compound  space group  system  method  isotropic ¹¹B hyperfine coupling a [MHz]  axial ¹¹B hyperfine coupling b (A∥ = a + 2b) [MHz]  quadrupole coupling eQVzz/h of ¹¹B [MHz]  net spin on the atom (in its Voronoi cell) [electrons]
h-boron nitride  P6₃/mmc  Si substitutional on B, at the measured lattice, charge 0, spin 1/2, about C3v symmetry, nucleus: B with 3 N at 1.44 to 1.45 Å, 4.4 Å from the atom with the most spin, mean of 3 alike  PBEsol on HSE06 geometries  0.18  0.20  3.44  0.002